DFT results

At the HLE17 level, Sc2RuPd (Fm-3m) shows a theoretical bandgap energy of 0.00 eV.